{"compound": "BH2OC(CF3)(CHC(CF3)(O)) adsorbed on Ir(211)", "method": "rev-vdW-DF2", "remark": "a bond is so stretched that an adsorbate may be little more than its pieces; some starts fell apart, so it may be short-lived", "maximum O-C bond length within the adsorbate [Å]": 1.40, "longest intra-adsorbate C-C bond length [Å]": 1.54, "maximum C-F bond length within the adsorbate [Å]": 1.36}